According to r2SCAN, of the electrons alone, at long wavelengths, TiSnO4 in Cmm2 has a n of 2.250 and a double refraction of 0.222.
At the PBEsol, of the electrons alone, at long wavelengths level, NaTi2N3 in P-3m1 shows a n of 3.344 and a double refraction of 1.434.
At the r2SCAN, of the electrons alone, at long wavelengths level, Na4Al3Ti3O12Cl in P-43n shows a n of 1.594 and a double refraction of 0.000.
According to r2SCAN, of the electrons alone, Ba3O2Te in Immm has a n of 2.146 and a double refraction of 0.127.